DFT results

adsorbate-free MgO(100), reaction Mg* + TaCl5(g) → [1 Ta in Mg's place, with 3 Cl adsorbed]* + MgCl2(g) at a top Mg atom (originally bonded to 5 O), 1.41 nm² surface cell; HSE06-D3(BJ)//r2SCAN+rVV10 (remark: not checked against measurements); calculated reaction energy of the conversion reaction -2.01 eV